Compound; System; Method; Remark; Surface energy (mean of both faces, relative to the crystal and free H2O at 0 K) [J/m2]; Energy change from the bare film (per H2O taken up, negative if favorable) [eV]
a free-standing (111) film of 5 cation layers cut from monoclinic (P21/c) HfO2; with 2 H2O taken up on each face per 49 Å² cell; PBEsol on r²SCAN+rVV10 geometries; the same calculation in r2SCAN+rVV10 missed its lab check; 0.30; -1.675
unsupported 6-cation-layer ZrO₂ (010) slab cleaved from the monoclinic P21/c phase; 27 Å² surface cell, 1 H₂O added to each of the top and bottom faces; PBEsol on r²SCAN+rVV10 geometries; the same calculation in r2SCAN+rVV10 missed its lab check; 0.58; -1.263